First-principles data

an N vacancy near the interface of Si3N4 on the polar faces of GaN, 1.4 Å into the GaN from interface 1, the Ga face, (0001), of GaN against Si3N4, at a site bonded to 4 Ga | HSE06 (remark: one site in one model; a metastable level; this method missed its lab check) | ε_vert(+2→+1) − E_VBM(GaN) 1.35 eV | ionic relaxation energy in charge state +1 after a vertical transition from charge state +2 0.99 eV | configuration coordinate displacement ΔQ for the +2/+1 transition 3.6 amu^½ Å